DFT results

[r²SCAN] Co4HfZrSi4 [C2/m]: closest atom–atom distance = 2.216 Å
[PBE] TiMoAl6 [C2/m]: closest atom–atom distance = 2.695 Å
[PBE] hafnium titanate [#4]: closest atom–atom distance = 1.873 Å
[PBE] AlAu [#11]: closest atom–atom distance = 2.618 Å